1. ordered Ga0.75Al0.25P0.25As0.75 [R3m], biaxially strained by +2.4% in the (11-20) plane, cell otherwise fixed: PBEsol (remark: without LO-TO splitting) top zone-centre optical mode 354 cm^-1
2. Z-phase TaCrN [P4/nmm]: PET-OMat-S (machine-learned potential) (remark: without LO-TO splitting) top zone-centre optical mode 577 cm^-1
3. Mg4IrCu [I422]: BEEF-vdW (remark: without LO-TO splitting) top zone-centre optical mode 289 cm^-1
4. TiV2MoO6 [R3], +2.4% (11-20) biaxial strain: PBEsol (remark: without LO-TO splitting) top zone-centre optical mode 615 cm^-1